Simulation summary

Calculations on HfW3O8 (P1) with PBE yield an average distance from W to its 7 nearest neighbors of 2.091 Å. Calculations on Hf₃WO₈ (P1, triclinic) with PBE yield an average distance from W to its 7 nearest neighbors of 2.105 Å.